Calculated properties

When neutral Zn on the In site (Zn_In) in Mg5ZnIn2 intermetallic [C2/m, No. 12] (32-atom cell, from the pure elements) is calculated with PET-OMAD-S (machine-learned potential), the formation energy is 0.23 eV.
We ran HSE06 hybrid DFT on a neutral Sn-on-Ge antisite (site 14 of 15) in SnGe15 [Cm] (48-atom cell, Sn-rich) (remark: doubtful: it includes the strain energy of another functional's geometry) and found that its formation energy is 0.24 eV.
We ran r2SCAN meta-GGA on a neutral Co-site vacancy (V_Co) (site 3 of 3) in Mn2Fe9Co5 intermetallic [P4/mmm, No. 123] (32-atom cell, from the pure elements) and found that its formation energy is 2.10 eV.
When a neutral P-site vacancy (V_P) (site 2 of 3) in Ga8P7As [Fmm2, No. 42] (32-atom cell, from the pure elements) is calculated with HSE06 hybrid DFT (remark: doubtful: it includes the strain energy of another functional's geometry), the formation energy is 3.99 eV.
We ran r2SCAN meta-GGA on a neutral Ni-site vacancy (V_Ni) in ZrNi4P2 (zirconium nickel phosphide) [P4_2/mnm, No. 136] (28-atom cell, from the pure elements) and found that its formation energy is 1.08 eV.
When a neutral Si-site vacancy (V_Si) in Han purple (BaCuSi2O6) [I4/mmm, No. 139] (40-atom cell, from the pure elements) is calculated with r2SCAN meta-GGA, the formation energy is 12.80 eV.
When a neutral Ge-on-Pd antisite (14-fold site) in La2Pd5Ge2 [P4/mmm] (36-atom cell, from the pure elements) is calculated with r2SCAN meta-GGA, the formation energy is 0.80 eV.
When neutral Y on the Sc site (Y_Sc) (site 2 of 2) in Y2Sc4InN7 (yttrium scandium indium nitride) [C2/m, No. 12] (42-atom cell, from the pure elements) is calculated with r²SCAN+rVV10, the formation energy is 0.54 eV.
When neutral Al on the Sb site (Al_Sb) (site 4 of 4) in In6AlSb7 (indium aluminum antimonide) [Imm2, No. 44] (28-atom cell, from the pure elements) is calculated with TM (remark: doubtful: it includes the strain energy of another functional's geometry), the formation energy is 2.16 eV.
When neutral Cd on the Pb site (Cd_Pb) (site 1 of 3) in CdPb3SSe3 [P1, No. 1] (32-atom cell, from the pure elements) is calculated with HSE06 hybrid DFT (remark: doubtful: it includes the strain energy of another functional's geometry), the formation energy is 0.07 eV.
When a neutral C-site vacancy (V_C) in Hf2Rh6C (hafnium rhodium carbide) [Fm-3m, No. 225] (36-atom cell, from the pure elements) is calculated with mBEEF (remark: doubtful: it includes the strain energy of another functional's geometry), the formation energy is 0.12 eV.
When a neutral Si-site vacancy (V_Si) (site 2 of 4) in Sn3Si2 (tin silicide) [Cm, No. 8] (30-atom cell, Si-rich) is calculated with DFT-LDA, the formation energy is 1.81 eV.
We ran r2SCAN meta-GGA on a neutral Si vacancy (site 3 of 3) in Hf3Co2Ni4Si6 [C2/m] (45-atom cell, from the pure elements) and found that its formation energy is 2.93 eV.
When a neutral Mn-site vacancy (V_Mn) in MgMn2Cl6 (magnesium manganese chloride) [C2/m, No. 12] (36-atom cell, from the pure elements) is calculated with r²SCAN+rVV10 (remark: not the ground state), the formation energy is 4.42 eV.
When a neutral Al-site vacancy (V_Al) (4-fold site) in SrAl intermetallic [Cmcm, No. 63] (32-atom cell, Al-rich) is calculated with r2SCAN meta-GGA, the formation energy is 1.12 eV.
When a neutral Ni-site vacancy (V_Ni) (site 2 of 4) in CoPd2Ni9 intermetallic [P4/mmm, No. 123] (48-atom cell, from the pure elements) is calculated with DFT (PBEsol), the formation energy is 1.30 eV.
When a neutral Al vacancy in Ca5Ag2Al [Fmmm] (32-atom cell, from the pure elements) is calculated with r2SCAN meta-GGA, the formation energy is 1.13 eV.
When a neutral Cu-site vacancy (V_Cu) in Sc2IrCu intermetallic [Fm-3m, No. 225] (32-atom cell, from the pure elements) is calculated with r2SCAN meta-GGA, the formation energy is 0.45 eV.
When neutral Sn on the Ga site (Sn_Ga) (4-fold site) in Sr2Rh4Ga3Sn intermetallic [P-4m2, No. 115] (30-atom cell, from the pure elements) is calculated with DFT (PBEsol), the formation energy is 0.06 eV.
We ran DFT (PBEsol) on a neutral In-site vacancy (V_In) (site 7 of 8) in In8P3AsSb4 [Pm, No. 6] (32-atom cell, from the pure elements) and found that its formation energy is 2.81 eV.
When neutral Ir on the Ni site (Ir_Ni) in RuIr6Ni intermetallic [P4/mmm, No. 123] (32-atom cell, from the pure elements) is calculated with DFT (PBEsol), the formation energy is -0.20 eV.
When a neutral W-site vacancy (V_W) (site 2 of 3) in TaW6Mo intermetallic [Cmmm, No. 65] (32-atom cell, from the pure elements) is calculated with HSE06 hybrid DFT (remark: doubtful: it includes the strain energy of another functional's geometry), the formation energy is 4.21 eV.
We ran r²SCAN+D4 on a neutral P-site vacancy (V_P) (site 1 of 3) in In4NP3 [P3m1, No. 156] (32-atom cell, from the pure elements) and found that its formation energy is 2.43 eV.
When a neutral Li interstitial (Li_i) in W3NbSe5Te3 [P3m1, No. 156] (36-atom cell, from the pure elements) is calculated with HSE06 hybrid DFT (remark: doubtful: it includes the strain energy of another functional's geometry), the formation energy is -0.85 eV.
We ran HSE06 hybrid DFT on neutral Hf on the Rh site (Hf_Rh) in Al2Cu2NiRhHf2 [P-4m2, No. 115] (32-atom cell, from the pure elements) (remark: doubtful: it includes the strain energy of another functional's geometry) and found that its formation energy is 4.70 eV.
We ran r2SCAN meta-GGA on a neutral native Sn interstitial (Sn_i) in Pb3SnS4 (lead tin sulfide) [R-3m, No. 166] (32-atom cell, from the pure elements) and found that its formation energy is 2.96 eV.
We ran DFT (PBEsol) on a neutral Y-site vacancy (V_Y) in YAu4Sn intermetallic [P4/mmm, No. 123] (24-atom cell, from the pure elements) and found that its formation energy is 3.96 eV.
When a neutral native O interstitial (O_i) in lithium strontium orthosilicate (Li2SrSiO4) [I-42m, No. 121] (32-atom cell, from the pure elements) is calculated with r2SCAN meta-GGA, the formation energy is 1.60 eV.
We ran vdW-DF2 on a neutral Si-site vacancy (V_Si) (site 4 of 9) in Ge7Si9 [Cm, No. 8] (48-atom cell, Ge-rich) (remark: doubtful: it includes the strain energy of another functional's geometry) and found that its formation energy is 2.80 eV.
We ran SCAN+rVV10 on a neutral Se-site vacancy (V_Se) (site 6 of 6) in a sheet of ZrHf3S2Se6 (36-atom cell, from the pure elements) (remark: doubtful: it includes the strain energy of another functional's geometry) and found that its formation energy is 3.39 eV.
We ran r2SCAN meta-GGA on neutral Sb on the P site (Sb_P) in Ga5PSb4 [I-4, No. 82] (40-atom cell, from the pure elements) and found that its formation energy is 0.57 eV.
When a neutral S vacancy (site 1 of 5) in W3Mo2S5Se5 [Cm] (30-atom cell, from the pure elements) is calculated with r²SCAN+D3(BJ), the formation energy is 3.42 eV.